Simulation summary

orthorhombic WMo (112) surface in Cmmm, no. 65; r2SCAN; work function 4.36 eV
rhombohedral NiMn(CO3)2 in R-3, no. 148; r²SCAN+U; bulk elastic modulus 126 GPa
W2FeB2 in P4/mbm; r2SCAN; maximum local magnetic moment 2.39 μB; volume magnetization μ_0M 0.00 T; magnitude of the spin polarisation P at the Fermi energy 0.00 %; E(lowest non-FM order) − E(FM) -64 meV per magnetic atom
rhombohedral TiVC2 in R-3m, no. 166; r2SCAN; formation energy -0.77 eV/atom
Y2CF in R-3m; r2SCAN; elastic shear modulus 59 GPa; elastic modulus 145 GPa
cubic MgGa2O4 in P2_13, no. 198; r2SCAN; computed E_g (direct) 3.51 eV
orthorhombic WONI in Pnma, no. 62; G0W0 with spin-orbit coupling; computed band gap E_g 1.10 eV
monoclinic Sr3W2O9 in C2, no. 5; r²SCANh; formation energy -2.89 eV/atom
BaC2O5 in C2/c; HSE06; magnetic moment per atom 0.00 Bohr magnetons per atom
orthorhombic CaNbO2N in Pmc2_1, no. 26; r2SCAN; bulk elastic modulus 147 GPa
GdFeCoNi3 in Amm2; r2SCAN; maximum local magnetic moment 7.19 μB; volume magnetization μ_0M 0.21 T; magnitude of the spin polarisation P at the Fermi energy 56 %; E(lowest non-FM order) − E(FM) -35 meV per magnetic atom
monoclinic BeP2 in P2_1, no. 4; HSE06; computed band gap E_g 1.75 eV
orthorhombic NbVO5 in Pnma, no. 62, gap: HSE06, wavelength: 193, period: 100, width: 30, height: 150; r²SCAN with the gap of HSE06, with independent particles; film RI at 193 nm 1.58; film extinction coefficient at 193 nm 1.35
rhombohedral In4SeS3 in R3m, no. 160; a fit to the RPA's screening (on r²SCAN's bands); inverse range of the dielectric screening 1.19 Å⁻¹
cubic Sc2GaAl (310) surface in Fm-3m, no. 225; r²SCAN+rVV10; surface energy 1.59 J m⁻²
tetragonal ZnMn3O4 in I-42m, no. 121; r²SCAN+U; bulk elastic modulus 126 GPa
monoclinic Ga2GeSi2As2Se2 in P2_1, no. 4; r²SCANh; computed band gap E_g 1.86 eV
tetragonal CrWO4 in P-42_1m, no. 113; HSE06; magnetic moment per atom 0.00 Bohr magnetons per atom
tetragonal Mg2OsO6 in P4_2/mnm, no. 136, temperature: 300, grain: 50; Boltzmann equation in PET-MAD, on a structure that the potential relaxed and DFT didn't; relative weight of the Wigner coherence term in κ_lat at 300 K (BTE with an ML interatomic potential) 4.89 %; τ_4ph⁻¹/τ_tot⁻¹ for heat-carrying phonons at T = 300 K (machine-learned potential, Boltzmann equation) 3.6 %; phonon mean free path at 50% cumulative lattice thermal conductivity at 300 K (BTE, machine-learning potential) 44.0 nm; 300 K lattice thermal conductivity (LTC) along a from the Peierls–Boltzmann equation using a machine-learned potential 11.38 W/(m K); lattice thermal conductivity κ_b at 300 K from BTE calculations with an ML potential 11.38 W/(m K); κ_L,c(300 K) from MLIP + phonon BTE 9.13 W/(m K)
trigonal NiPtSe2Br2 in P-3m1, no. 164; r²SCAN+rVV10 (remark: the magnetic order is undecided); maximum local magnetic moment 1.53 μB; volume magnetization μ_0M 0.17 T; E(lowest non-FM order) − E(FM) 0.0 meV per magnetic atom
triclinic La4Ni2HfTiO12 in P-1, no. 2; a learned potential, harmonic, on a structure that the potential relaxed and DFT didn't; MLIP-predicted lowest ω_opt(Γ) (< 0 if imaginary) -159 cm⁻¹; highest Γ-point phonon frequency without LO-TO splitting (machine-learning potential) 798 cm⁻¹; MLIP-predicted frequency of the softest cell-doubling mode (negative for an unstable mode) -159 cm⁻¹; largest imaginary phonon frequency from a machine-learning potential (given as negative, 0 if none) -159 cm⁻¹; highest phonon frequency from a machine-learned interatomic potential 800 cm⁻¹
rhombohedral BaNb2O6 in R3m, no. 160; r²SCAN+rVV10; pressure dependence of the mean index of refraction d⟨n⟩/dP 10.67 10⁻³ per GPa; highest AO figure of merit for longitudinal acoustic waves 34.76 10⁻¹⁵ s³/kg; largest Brillouin scattering figure of merit n⁷p²/ρv 1648 10⁻⁹ m² s/kg
Ir2SiS3 in P21; HSE06; computed band gap E_g 0.37 eV
monoclinic Pd7Te3 (11-2) surface in C2/m, no. 12; r2SCAN; surface energy 0.35 J m⁻²